tetragonal ordered Hf0.8Zr0.2N [I4/mmm], (001) plane strained biaxially by -2%
functional: PET-MAD-S 1.6 (machine-learned potential)
energy relative to the unstrained structure: 17.81 meV/atom
average in-plane stress (tensile positive): -12.79 GPa

orthorhombic CoNi3Si8 [Cmmm], (001) plane strained biaxially by +0.5%
functional: GFN1-xTB (tight binding)
energy relative to the unstrained structure: 0.270 meV/atom
average in-plane stress (tensile positive): 0.713 GPa